First-principles data

Q: What does a mean-field microkinetic model on RPBE//rev-vdW-DF2 (worse than guessing on published processes) give for thermal atomic layer deposition of molybdenum on Mo(110) from alternating pulses of MoO2(acac)2 and H2 (doses: 10 Pa for 2 s then 100 Pa for 10 s, with 5 s purges, acac: acetylacetonate) (remark: this model missed its lab check; the model has no sink for the precursor's carbon, so any that stays limits growth; no growth of Mo, with solid Mo2C favoured; that may be false, as this functional puts deposition too far uphill)?
A: The net areal density of Mo atoms added per cycle at 300 °C is 0.00 atoms/nm² and the net areal density of Mo atoms added per cycle at 400 °C is 0.00 atoms/nm².